Zn2CdCaO4 in No. 38, -1.5% biaxial strain in the (010) plane
functional: DFT-PBEsol
average electron effective mass: 0.21 m₀

CuLi5Cl6 in No. 12
functional: DFT (LDA)
average electron effective mass: 0.51 m₀

Ge3Si5 in Cm, -1.5% uniaxial strain along [100]
functional: DFT-PBEsol
remark: doubtful
average electron effective mass: 0.26 m₀

Si2As2O in No. 36
functional: DFT-PBEsol
average electron effective mass: 0.37 m₀

ordered Ge0.5Si0.5O2 in No. 150, +1% biaxial strain in the (0001) plane
functional: DFT (r2SCAN)
average electron effective mass: 0.58 m₀

AlSc3Y2N6 in No. 8
functional: AM05
remark: doubtful: the gap is so narrow that the bands may be inverted
average electron effective mass: 0.19 m₀

ZrSiC2 in No. 8
functional: DFT (LDA)
average electron effective mass: 2.37 m₀

Zn3Cd3S5Se in No. 8, -0.5% biaxial strain in the (001) plane
functional: optB88-vdW
average electron effective mass: 0.14 m₀

ScInN2 in P2/m
functional: DFT-PBEsol
average electron effective mass: 0.46 m₀

Pb2Cs2Cl3Br3 in No. 115
functional: DFT-PBEsol
average electron effective mass: 0.22 m₀

ZrHfGeSiO8 in No. 82, +0.8% biaxial strain in the (001) plane
functional: DFT-PBE
average electron effective mass: 1.67 m₀

GeZn2O3 in No. 156
functional: DFT-PBEsol
average electron effective mass: 0.80 m₀

AlYN2 in No. 166, on the lattice of YScN2
functional: DFT-PBEsol
average electron effective mass: 0.35 m₀

AlN
functional: DFT-PBE
average electron effective mass: 0.30 m₀

ordered In0.8Al0.2Sb in No. 160
functional: DFT (r2SCAN)
average electron effective mass: 0.03 m₀

Cu2LiNaSe2 in No. 71
functional: DFT (r2SCAN)
average electron effective mass: 0.39 m₀

GeC in No. 194
functional: GLLB-SC
average electron effective mass: 0.21 m₀

NbTaLiNaS6 in No. 146
functional: DFT-PBEsol
remark: doubtful
average electron effective mass: 0.71 m₀

PtP2SnSe6 in No. 5, -1% uniaxial strain along [001]
functional: r²SCAN+rVV10
average electron effective mass: 0.55 m₀

NbScO4 in No. 115
functional: DFT-PBEsol
remark: doubtful
average electron effective mass: 0.60 m₀

Zr2Pb4Sb2O13 in No. 44, -1.2% uniaxial strain along [100]
functional: rSCAN
average electron effective mass: 0.36 m₀

rhombohedral CrBr3, -0.5% biaxial strain in the (0001) plane
functional: rev-vdW-DF2
remark: doubtful
average electron effective mass: 1.78 m₀

Al3In3PAs5 in No. 156, +1.5% biaxial strain in the (0001) plane
functional: DFT (LDA)
average electron effective mass: 0.05 m₀

ordered Mg0.6Zn0.4O in No. 166, at 2 GPa
functional: r²SCAN+rVV10
average electron effective mass: 0.36 m₀

AlLaO3 in No. 156
functional: DFT-PBE
average electron effective mass: 0.38 m₀

HfZrPb2O6 in No. 99
functional: TASK
average electron effective mass: 0.35 m₀

Ti2SrBaO6 in No. 8, +3% shear strain between [100] and [010]
functional: WC
average electron effective mass: 0.59 m₀

B4 MgO, +5.4% shear strain between [1-100] and [0001]
functional: DFT (LDA)
average electron effective mass: 0.34 m₀

rutile (TiO2)
functional: rev-vdW-DF2
remark: doubtful
average electron effective mass: 0.85 m₀
observed: TiO2 (anatase, I41/amd): electron mass = 1 m_e (smallest effective mass, slightly oxygen-deficient)

Re2AuNaO8 in No. 82
functional: revPBE
average electron effective mass: 0.75 m₀

ScGeBi3Se7 in P3m1
functional: GLLB-SC
average electron effective mass: 0.21 m₀

Al3GaSc2N6 in No. 8, -0.5% uniaxial strain along [100]
functional: DFT-PBEsol
average electron effective mass: 0.43 m₀